Computed values

LAK gives full-Heusler FeCo₂Si (-3.6% uniaxial strain along [001], other dimensions held) a magnetic moment of 1.50 μB per atom. Experiment gives unstrained FeCo2Si (Fm-3m) a saturation moment per atom of 1.49 μB (bulk).

PBEsol+SOC gives RuCo2Ag [P3m1] a magnetic moment of 0.76 μB per atom.